Simulation summary

HSE06 gives a substitutional Bi impurity at the Ti site (Bi_Ti) (site 1 of 2) in orthorhombic Ti3WO8 (#65) (1 in every 6 substituted) a cell spin magnetic moment of 3 μ_B and a max. atomic spin moment ms of 0.527 μ_B.